formula	symmetry	functional	average volume per atom [Å^3/atom]
triclinic CaMg3As2N6	P1	PBEsol	12.7
cubic TaNb	Fd-3m	MACE-MPA-0 (machine-learned potential)	18.3